First-principles data

[r2SCAN, for the best-conducting or the mean polarisation] tetragonal Hf₂AuSb₃ (P4̄m2) (remark: above a zero of ε1 at 1.44 eV that is too damped to count): lowest plasmon energy for the most conductive or the average polarisation = 16.78 eV
[r2SCAN, for the best-conducting or the mean polarisation] cubic NiInSb (F4̄3m), wavelength: 633, thickness: 10 (remark: above a zero of ε1 at 0.82 eV that is too damped to count): lowest plasmon energy for the most conductive or the average polarisation = 14.68 eV
[r2SCAN, for the best-conducting or the mean polarisation] C15 SrPt₂ (remark: above a zero of ε1 at 1.13 eV that is too damped to count): lowest plasmon energy for the most conductive or the average polarisation = 11.94 eV
[r2SCAN, for the best-conducting or the mean polarisation] monoclinic Zr₂S₃ (C2/m) (remark: above a zero of ε1 at 2.23 eV that is too damped to count): lowest plasmon energy for the most conductive or the average polarisation = 20.00 eV
[r2SCAN, for the best-conducting or the mean polarisation] tetragonal La₂Rh₂Sn (P4/mbm) (remark: above a zero of ε1 at 0.77 eV that is too damped to count): lowest plasmon energy for the most conductive or the average polarisation = 12.70 eV
[r2SCAN, for the best-conducting or the mean polarisation] pyrite-type AuSb₂, wavelength: 633, thickness: 10 (remark: above a zero of ε1 at 1.00 eV that is too damped to count): lowest plasmon energy for the most conductive or the average polarisation = 15.06 eV
[r2SCAN+rVV10, for the best-conducting or the mean polarisation] NiAs-type TiS (remark: above a zero of ε1 at 3.55 eV that is too damped to count): lowest plasmon energy for the most conductive or the average polarisation = 21.60 eV
[r2SCAN+rVV10, for the best-conducting or the mean polarisation] orthorhombic SrRhAl₄ (Pmma) (remark: above a zero of ε1 at 1.09 eV that is too damped to count): lowest plasmon energy for the most conductive or the average polarisation = 14.24 eV